Calculated properties

| Crystal | Space group | Functional | Computed band gap [eV] |
|---|---|---|---|
| Pb$_{3}$MgSeSTe$_{2}$ | Pm, #6 | r2SCAN | 1.29 |